Computed values

compound; symmetry; system; theory; computed smallest direct gap [eV]
KBrCl2; R-3m; +1.5% shear strain between [1-100] and [0001]; r2SCAN+rVV10; 2.875
GeBi2Se4; R-3m; at 1 GPa; rVV10; 0.245